Computed values

## low-density a-InGaZnO4 (ρ = 4.75 g/cm³), Ga atom (neighbours O at 1.84, 1.87 and 1.87 Å; H at 1.62 Å; nearest metal Zn at 3.16 Å; 1.62 Å from the defect) at an O vacancy holding two H (charge 0; as two H on metals; the missing O was bonded to 2 In, 1 Ga and 1 Zn; nearest metals In at 2.0 Å, Ga at 2.3 Å, In at 2.5 Å, Zn at 2.5 Å and Zn at 3.4 Å)
DFT (r2SCAN) results
remark: such values missed their lab check; a learned potential made the glass; the sign means little, as η is near 1
quadrupole coupling C_Q of ⁷¹Ga: 10.6 MHz
field-gradient asymmetry η: 0.86